Computed values

CaPb2SnTe3S (Pm, monoclinic); AM05 (remark: doubtful: it includes the strain energy of another functional's geometry); energy of mixing from CaPb2SnTe4 and CaPb2SnS4 in the P2/m structure 35.33 meV/atom
CaPb2SnTe2S2 (P2/m); DFT-r2SCAN (remark: doubtful: the cell and its end members may not have kept one structure); energy of mixing from CaPb2SnTe4 and CaPb2SnS4 in the P2/m structure 83.36 meV/atom